Calculated properties

1. CaSeO3 (calcium selenite) in P21: r2SCAN shifted to the HSE06 gap absorption threshold for vertical transitions at α = 1 μm⁻¹ 5.76 eV, theoretical E_onset − Eg 0.23 eV, absorption threshold for vertical transitions at α = 10 μm⁻¹ 6.16 eV, α_direct at λ = 589 nm 0.00 per μm, theoretical maximum power conversion efficiency of a 0.5 μm thick solar cell from direct absorption 0.0 %
2. W3FeB4 in Pmm2: r²SCAN bulk modulus K 322 GPa
3. C5H12ClNO in P21/c: r2SCAN+rVV10 me* along b 1.1 m_e, electron effective mass me* at 17° to [101] 1.6 m_e, electron effective mass me* at 16° to [10−1] 5.6 m_e
4. Tl2SeS4 in C2/m: r2SCAN+rVV10 conduction-band effective mass at 15° from the c axis 0.25 m_e, me* along b 0.26 m_e, electron effective mass at 15° from the normal to the bc plane 0.71 m_e